First-principles data

According to r2SCAN with HSE06 band edges, the Va_O defect in orthorhombic CuMgVO₄ (Cmcm) (8g (0.25, 0.02, 0.25), in the defect's most favourable growth limit) (remark: further charges may be stable) has a formation energy for EF in the middle of the band gap of 3.22 eV.
According to r2SCAN with HSE06 band edges, the Nb_Zr defect in rhombohedral Cu₄Zr₇S₁₆ (R3m) (9b (0.16 0.84 0.39), allowed μi giving the lowest defect E_form) has a formation energy for EF in the middle of the band gap of 0.43 eV.